Computed values

PET-OMat-S (machine-learned potential) run on VCrFe [No. 129] finished: single-crystal elastic constant C44 = 80.33 GPa, Hill-averaged Poisson ratio = 0.291, polycrystalline P-wave velocity = 6.392 km/s, polycrystalline transverse sound velocity = 3.470 km/s, θD from the mean sound velocity = 504.1 K
MACE-MPA-0 (machine-learned potential) run on ordered Mg0.5Zn0.5Hf2 [No. 123] finished: bulk modulus B0 = 93 GPa
hybrid DFT (HSE06) run on Sc5ZrN6 [No. 12], (010) surface, 9.5 Å film finished: computed band gap Eg = 0.00 eV
BLYP run on NiGaSnSiO6 [No. 146] finished: mean density of states in a window of roughly ±0.4 eV centred on EF = 0.317 states/eV per atom, electron spin polarization in an energy window around EF = -44.77 %, maximum site-projected spin moment = 1.501 μ_B
DFT (r2SCAN) run on In8GaSn6 [No. 148], magnesium replacing indium (MgIn) (13-fold site), 1 in 16 (remark: doubtful: it includes the strain energy of another functional's geometry) finished: ΔE_sub = -0.17 eV
MS-PBEl run on ordered Hf1.5Zr0.5NbN3 [No. 187], neutral missing hafnium atom (VHf) (site 2 of 2), 48-atom cell finished: mean density of states in a window of roughly ±0.4 eV centred on EF = 0.332 states/eV per atom
DFT (r2SCAN) run on Nb3Si2 [No. 127], sodium replacing silicon (NaSi), 1 in 12 finished: mean density of states in a window of roughly ±0.4 eV centred on EF = 0.498 states/eV per atom
r²SCAN+D3(BJ) run on TiPt2S2Se4 [P-3m1], neutral Ti-on-Pt antisite, 36-atom cell (remark: doubtful: the average over energy may be far from the value at the Fermi level itself, and can even change the other way) finished: mean density of states in a window of roughly ±0.4 eV centred on EF = 0.332 states/eV per atom
optPBE-vdW run on Na3CrH6 [No. 148], cadmium replacing chromium (CdCr), 1 in 7 (remark: doubtful: it includes the strain energy of another functional's geometry) finished: ΔE_sub = 3.01 eV
PET-OMat-S+D3(BJ) (machine-learned potential) run on RbZn2BO3Br2 [R32], Ga substituting for Zn, 1 in 8 finished: ΔE_sub = 0.35 eV
mBJ run on YSbO3 [R3m] finished: electron band mass = 0.82 m₀
OFR2 run on Ta5WAl2C4 [P-3m1], neutral W-on-Ta antisite (site 3 of 3), 48-atom cell finished: mean density of states in a window of roughly ±0.4 eV centred on EF = 0.337 states/eV per atom